DFT results

[PET-OMat-S (machine-learned potential)] Ta2Ru2PtCo3 (C2/m): heat of formation = -0.28 eV atom⁻¹
[PBEsol] CdMg5S4Te2 (P3m1): heat of formation = -1.05 eV atom⁻¹
[HSE06] BaAg2SiSe2S2 (Fmm2): heat of formation = -0.98 eV atom⁻¹
[PBEsol] ordered Cd0.5Zn0.5Te (P3m1): heat of formation = -0.36 eV atom⁻¹
[PET-OMat-S (machine-learned potential)] Pd2AuIn (P4/mmm): heat of formation = -0.44 eV atom⁻¹
[MACE-MPA-0 (machine-learned potential)] Hf2GaO (R3m) (remark: doubtful: it relaxed to a cell whose proportions differ from the given one's by over 8%): heat of formation = -1.38 eV atom⁻¹
[HSE06] MgSbAs (I2_12_12_1): heat of formation = -0.34 eV atom⁻¹
[WC] ZrNbAl (P6_3/mmc): heat of formation = -0.30 eV atom⁻¹
[TM] AlB2-type ZrB2: heat of formation = -1.11 eV atom⁻¹ [lab value: formation enthalpy = -76 kcal/mol]
[r2SCAN] Y3PdZn2 (P4/mmm): heat of formation = -0.58 eV atom⁻¹
[r2SCAN] TiTaSi2 (Pmc21): heat of formation = -0.64 eV atom⁻¹
[vdW-DF-cx] YHfB4 (Immm) (remark: doubtful: it includes the strain energy of another functional's geometry): heat of formation = -0.85 eV atom⁻¹
[LDA] Hf3Pd3Cu2AuIn3 (Imm2) (remark: doubtful: it includes the strain energy of another functional's geometry): heat of formation = -0.50 eV atom⁻¹
[PBEsol] Nb2Pd3 (Immm): heat of formation = -0.38 eV atom⁻¹
[PBEsol] ordered HgS0.6Se0.2Te0.2 (Imm2): heat of formation = -0.17 eV atom⁻¹
[SCAN+rVV10] CaAl4O7 (C2/c) (remark: doubtful: it includes the strain energy of another functional's geometry): heat of formation = -3.44 eV atom⁻¹ [lab value: formation enthalpy = -4004 kJ/mol (298 K)]
[PBEsol] Mg3Ni2Cu (Cmmm): heat of formation = -0.08 eV atom⁻¹
[PET-OMAD-S (machine-learned potential)] ordered LiBa0.25Sr0.75P (C2/m): heat of formation = -0.98 eV atom⁻¹
[PBEsol] AlIn5As6 (P-31m): heat of formation = -0.03 eV atom⁻¹
[r2SCAN+SOC] Cs4TlI5 (I4): heat of formation = -1.66 eV atom⁻¹
[HSE06] MoCr5 (C2/m): heat of formation = 0.92 eV atom⁻¹
[HSE06] Pd3Sn4 (C2/m): heat of formation = -0.57 eV atom⁻¹
[r2SCAN] CaPr2S3 (P-3m1): heat of formation = -2.53 eV atom⁻¹
[PBEsol] InGaAl2Sb3As (Cm): heat of formation = -0.14 eV atom⁻¹
[HSE06] RbLiCd3O4 (Cm): heat of formation = -1.21 eV atom⁻¹
[SevenNet-l3i5 (machine-learned potential)] Zr4PdHg (P4/mmm): heat of formation = -0.33 eV atom⁻¹
[r2SCAN+SOC] Mg4SSeTe2 (R3m) (remark: doubtful: it includes the strain energy of another functional's geometry): heat of formation = -1.26 eV atom⁻¹
[PBEsol] RhPdCu6 (P4/mmm): heat of formation = -0.01 eV atom⁻¹
[rSCAN] La2Ag5PtAl4 (Cmmm) (remark: doubtful: it includes the strain energy of another functional's geometry): heat of formation = -0.43 eV atom⁻¹
[vdW-DF-cx] HfTa2N (P4/nmm): heat of formation = -1.03 eV atom⁻¹
[SevenNet-0 (machine-learned potential)] FePb2 (P4_2/mnm) (remark: not the ground state): heat of formation = 0.40 eV atom⁻¹
[SCAN+rVV10] Rb4RuO4 (C2/m) (remark: doubtful: it includes the strain energy of another functional's geometry): heat of formation = -1.44 eV atom⁻¹